Within DD-r2SCAN, C on O's site next to Si on Hf's site in monoclinic HfO2 (P21/c) (on the O site with 3 Hf neighbours at a mean 2.08 Å, net spin 1 μB at charge +3 and 0 μB at charge +2) (remark: it has rearranged away from the named sites; such values missed their lab check) is found to have a relaxation energy (charge +3, from the geometry of charge +2) of 1.53 eV, a Huang Rhys factor (charge +3, from the geometry of charge +2) of 38, an effective phonon energy (charge +3, along the +3/+2 configuration coordinate) of 37 meV, a relaxation energy (charge +2, from the geometry of charge +3) of 1.44 eV, a Huang Rhys factor (charge +2, from the geometry of charge +3) of 34 and an effective phonon energy (charge +2, along the +3/+2 configuration coordinate) of 38 meV.
Within rev-vdW-DF2, the band of the O-H stretch of hydrogen-bonded OH2 bonded to Mg (one mode per cell) at the reacting site before the step Mg-O-H* + Hf(NMe2)4 → Mg-O-Hf(NMe2)3* + HNMe2 (earlier: MgCp2 binds at O-H and loses Cp as CpH, then H2O replaces the grafted group's Cp with OH, releasing CpH) on α-cristobalite SiO2(101) with a single-silanol density of 4.9 nm⁻² (1.6 nm² per periodic cell) (remark: such values missed their lab check in r2SCAN+rVV10; other bonds also changed, which the equation doesn't show) is found to have a harmonic wavenumber of 3121 cm-1.